Simulation summary

Q: What does HSE06 + spin-orbit coupling give for an InAlAs (25% In)/AlAs heterostructure (substrate: Al0.75Ga0.25As(110))?
A: The barrier height for electrons going from the first layer to the second layer is -0.003 eV, the barrier height for holes going from the first layer to the second layer is 0.297 eV, the calculated E_g(first layer) is 1.695 eV and the calculated E_g(second layer) is 1.989 eV.

Task: estimate the HSE06 + spin-orbit coupling result for a ZnSeTe (81.25% Te)/CdSSe (18.75% Se) heterostructure (substrate: InP(001)).
Answer: barrier height for electrons going from the first layer to the second layer -1.212 eV, barrier height for holes going from the first layer to the second layer 1.229 eV, calculated E_g(first layer) 1.887 eV and calculated E_g(second layer) 1.905 eV